Compound & Case & Theory & Remark & Result \\
\hline
amorphous indium gallium oxide with an atomic In:Ga ratio of 1:5 & O atom (neighbours Ga at 1.86 Å (which has 4 O), Ga at 1.93 Å (4 O), Ga at 1.94 Å (4 O); 2.1 Å from the defect) at an O vacancy (charge +2; the missing O was bonded to 3 Ga; nearest metals Ga at 2.0 Å, Ga at 2.2 Å, Ga at 2.3 Å, Ga at 3.2 Å and Ga at 3.9 Å) & r2SCAN with half a core hole & such values missed their lab check; a learned potential made the glass & shift of the onset of the O K-edge absorption (relative to the same atom without the defect) -0.29 eV; shift of the centroid of the O K-edge absorption (relative to the same atom without the defect) -0.34 eV \\
O vacancy near the interface between amorphous SiO2 and monolayer MoS2, SiO2 on top & 4.0 Å into the amorphous SiO2 from interface 2, at a site bonded to 2 Si & HSE06+D3(BJ) & one site in one model; one charge is only metastable; this method missed its lab check; includes rebonding & mass-weighted displacement ΔQ between the charge states (+2/+1) 10.4 amu^½ Å \\
the reactant complex of the gas-phase ligand exchange TiH3I + BH3 → TiH4 + BH2I & singlet & ωB97X-D3(BJ) & - & Ti-I distance (bond that the reaction breaks) 2.52 Å; Ti-I Mayer bond order (bond that the reaction breaks) 1.22; B-H distance (bond that the reaction breaks) 1.27 Å; B-H Mayer bond order (bond that the reaction breaks) 0.67; Ti-H distance (bond that the reaction forms) 1.91 Å; Ti-H Mayer bond order (bond that the reaction forms) 0.30 \\
MgO(111) hydroxylated to 13.1 bridging OH per nm² & reaction O-Mg(C5H5)* + O3 → O-Mg(C5H5O3)* (oxidant's insertion; following O-H* + MgCp2 → O-Mg(C5H5)* + CpH; the grafted Mg is bonded to one O and two OH of the surface), 0.91 nm² cell & r2SCAN+rVV10 & - & zero-point correction to the reaction energy (from the separated reactants to the product) 0.13 eV \\
Ta(NMe2)5 adsorbed on chlorinated monoclinic HfO2(-111), with 2.3 terminal Cl and 6.9 bridging Cl per nm² & coverage 0.76 per nm², intact & r2SCAN+rVV10 & - & net Bader charge on the adsorbate 0.04 e; vacuum level shift on adsorption -0.33 eV \\
(111) surface of nickel carrying 1.2 Cl per nm² on the terrace & etch step *Ni + *Cl → NiCl(g) (the Ni is an adatom, and takes Cl from the terrace), 0.83 nm² cell & RPBE//r2SCAN+rVV10 & not checked against measurements; a higher saddle may lie on the way; the open-shell product is less sure & overall barrier (largest rise from any state to a later one, desorption included) 2.33 eV \\
OH-terminated amorphous InGaZnO4 (6.9 OH nm⁻²) & band of the torsion of CH3 bonded to C (2 modes per cell) at the reacting site before the step O-SiH2(NHtBu)* + H2O → O-SiH2(OH)* + tBuNH2 (earlier: SiH2(NHtBu)2 binds at O-H and loses NHtBu as tBuNH2), 1.2 nm² cell & r2SCAN+rVV10 & such values missed their lab check in r2SCAN+rVV10; one small patch, and a learned potential made the glass & harmonic wavenumber (intensity-weighted mean) 311 cm-1; harmonic wavenumber with D in place of H 225 cm-1 \\
short-circuited RuAl(110)/Hf0.5Zr0.5O2(001)/RuAl(110) capacitor with a ferroelectric Pca2_1 film & 8 cation planes thick, ordered alloy, CsCl-type RuAl strained to fit the film, abrupt single-domain model, polarization counted from cubic fluorite, with 1/2 O added and 1/2 H added for each outermost cation at its top interface, polarized away from the top interface & spin-polarized r2SCAN+rVV10 on geometries relaxed without spin & the same calculation in HSE06 missed its lab check & electron barrier (interface that the polarization points away from) 1.62 eV; electron barrier (interface that the polarization points toward) 1.71 eV; hole barrier (interface that the polarization points away from) 3.00 eV; hole barrier (interface that the polarization points toward) 2.91 eV \\
gas-phase abstraction Pt(CH3)2(cod) + O → Pt(cyclo[CH2CH2CHCHCH2CHCHCH])(CH3)2 + OH & cod: 1,5-cyclooctadiene & PW6B95-D3(BJ)//ωB97X-D3(BJ) & the same calculation in ωB97M-V missed its lab check on transition metals' reaction enthalpies & reaction enthalpy at 298 K -62.7 kJ/mol \\
hydroxylated (111) surface of bixbyite-type In2O3, bearing 3.4 bridging OH groups per square nanometre & reaction O-H* + ZrCp(NMe2)3 → O-Zr(C5H5)(NMe2)2* + HNMe2 (first ligand exchange), 1.78 nm² cell & r2SCAN+rVV10 & this method missed its lab check on barriers; a barrierless path may exist & activation barrier (from the adsorbed state) 0.05 eV; transition-state energy (relative to the separated reactants) -1.67 eV; reverse barrier (from the adsorbed products) 0.20 eV \\
Mo(C6H6)2* splitting into Mo(C6H6)* and C6H6* on the (112) facet of tetragonal MoSi2, Si-terminated, with 19.4 Mo per nm² preadsorbed & 1.65 nm² cell & optB88-vdW//rev-vdW-DF2 & the same calculation in rev-vdW-DF2 missed its lab check on clean surfaces' barriers; the barrier may be far too high, as the path may not begin at the reactant's lowest pose; the surface itself rearranges; only an estimate, as no saddle converged & energy of the transition state relative to the gas-phase reactant -4.51 eV \\
splitting of Si(OSiH3)(OH)2–CH3 (a cluster mimicking low-k organosilica) at the Si–C bond by H3PO4 under aqueous conditions & 3 further explicit waters, etchant at 1 mol/L, an alternative to the lowest path found, dissociative path & PBE0-D3(BJ)/SMD//B3LYP-D4 & this method missed its lab check; rough, as a constrained structure stands in for a saddle & Gibbs energy barrier at 25 °C (largest rise from the reactants or any minimum reached first) 169.9 kJ/mol \\